1. CuSe (copper(II) selenide) (P42/mmc): PBEsol+D3 theoretical energy band gap 0.00 eV
2. lanthanum yttrium gallium oxide (LaYGa2O6) (P-3m1): HSE06@PBE theoretical energy band gap 4.02 eV